First-principles data

the sodium indium gallium sulfide NaInGa2S4 in I4/m, tetragonal was studied in GGA-PBEsol (remark: doubtful: the cell and its end members may not have kept one structure), where its E_mix (ref. InGaS2 and NaGaS2, both I4/mcm) equals 81.45 meV per atom.